First-principles data

Q: What does HSE06 give for an interstitial O2 molecule in amorphous InGaZnO4 (cooled at 3 K/ps) (at a site beside a void where it rests at charge 0 as a triplet O2 molecule, with O bonded to Zn at 2.43 Å, and O bonded to no metal) (remark: a learned potential made the glass; not checked against measurements, and a related check on crystals missed; one site in one model)?
A: The E_CBM - E(2-/-) is 0.58 eV.

Q: What does r²SCAN give for one N atom replacing one O atom in amorphous In-Zn oxide (In:Zn atomic ratio 5:1) (at an O site originally bonded to Zn at 1.97 Å, Zn at 2.01 Å, In at 2.16 Å, In at 2.18 Å) (remark: a learned potential made the glass; not checked against measurements, and a related check on crystals missed; a single hole may be bound too weakly; one site in one model; in a larger cell the conduction band may take its electrons)?
A: The E_CBM - E(0/+) is 0.39 eV and the E(0/+) - E_VBM is 0.35 eV.